DFT results

According to hybrid DFT (HSE06), Lu2C (space group P-3m1) has a density of states within about 0.2 eV of the Fermi level of 0.450 states/eV per atom and a mean Fermi velocity of 3.051 10⁵ m/s.
According to DFT-PBEsol, CoFe₂MnPt₂ (space group P4/mmm) has a magnetic moment of 1.97 μB/atom.
According to DFT-PBEsol, AsBrCa₃Cl₂ (space group P4/mmm) (in the unit cell of Ca₃PBrCl₂) has a bulk modulus of 46 GPa.
According to hybrid DFT (HSE06), CoMn₂Zn (space group F4̄3m) (remark: not the ground state) has a magnetic moment of 2.50 μB/atom.
At the M05 level, Cd₂PbRb₂Se₄ (space group C2/m) (under 6 GPa) shows a computed band gap of 2.85 eV.
According to DFT (r2SCAN), Ge₃Mg₂O₆Zn (space group Pm) has a hole mass (harmonic mean over directions) of 1.308 m_e.
According to DFT-PBEsol, HgNiPt₄ (space group P4/mmm) has a density of 19.19 g/cm³, a mean distance to the nearest neighbour of 2.682 Å, a lattice constant a of 2.805 Å, a lattice constant c of 11.44 Å and a mean distance from the Hg site to its 12 nearest neighbours of 2.872 Å.
At the hybrid DFT (HSE06) level, cubic double perovskite strontium aluminum niobate (+1.5% (001) biaxial strain) (remark: doubtful) shows a hole mass (harmonic mean over directions) of 1.142 m_e.
At the PET-OMat-S (machine-learned potential) level, FePdPt2Ni4 (space group P-4m2) shows a bulk modulus of 175 GPa.
At the PET-OMat-S (machine-learned potential) level, Br₅ClCrCs₂ (space group I4mm) shows a bulk modulus of 8 GPa.
At the DFT (r2SCAN) level, tetragonal CoLa₂O₄ (space group I4/mmm) shows a magnetic moment of 0.36 μB/atom.
At the r2SCAN+D3(BJ) level, O₃Se₅W₄ (space group Cm) shows a volume of 17.4 Å³/atom.
According to DFT-PBEsol, BiCd₂PRb₂ (space group P4mm) has a bulk modulus of 23 GPa.
According to PET-OMAD-S (machine-learned potential), Cd₂PbTe₃ (space group P3m1) has a volume of 37.8 Å³/atom.
At the DFT-PBEsol level, HfPdNiGa (space group F-43m) (on the lattice of TiPdNiGa) shows a density of states within about 0.2 eV of the Fermi level of 0.605 states/eV per atom, a mean Fermi velocity of 3.918 10⁵ m/s, a shear modulus (Hill average) of 27.58 GPa, a Young's modulus (Hill average) of 79.87 GPa, an elastic constant C11 of 278.2 GPa and an elastic constant C12 of 245.5 GPa.
According to TM, SnSe₂ (tin diselenide) (space group R3m) (under 0.5 GPa) has a density of states within about 0.2 eV of the Fermi level of 0.302 states/eV per atom and a mean Fermi velocity of 4.980 10⁵ m/s.